{"compound": "a-InGaZnO4 at a low density of 5.53 g/cm³", "system": "O atom (bonded to 3 In and 1 Zn at 2.02 to 2.30 Å), melt-quench model no. 7, without defects", "method": "HSE06 on r2SCAN geometries", "remark": "such values missed their lab check; a learned potential made the glass", "¹⁷O quadrupolar coupling constant C_Q [MHz]": 2.20}